Calculated properties

VASP (PBE) and PyCCE run on NV⁻ in diamond with side Si+Si+Si at (−1, −1, 0)% strain, 0.5% ¹³C and 3.5% ²⁹Si finished: isotropic hyperfine coupling of ¹³C at C1 = 124 MHz, number of nuclear quantum memories per colour centre = 0.228, T_2* = 4.22 µs, transverse relaxation time T_2 = 1.88 ms